{"compound": "4H-silicon carbide", "system": "pair made of a Si vacancy defect and a Ge atom occupying a Si lattice site, Si(h)–Si(h) pair, M = 2 μB (q = 0), M = 3 μB (q = -1), metastable at q = 0", "method": "DFT (r2SCAN)", "remark": "the same atoms are lower as another defect; may be a broken-symmetry spin state; the pair isn't bound at some charges; such values missed their lab check", "emission width at 0 K (electron capture at charge 0) [eV]": 0.31, "emission width at 0 K (hole capture at charge -1) [eV]": 0.31}
{"compound": "monoclinic hafnium oxide", "space_group": "P2₁/c", "system": "pair made of a Nb atom occupying a Hf lattice site and an In atom occupying a Hf lattice site, spin-polarized, total moment 0 μB at charge state 0 and 1 μB at charge state -1", "method": "DFT (r2SCAN)", "remark": "the host also self-traps holes; such values missed their lab check", "emission width at 0 K (hole capture at charge -1) [eV]": 0.54}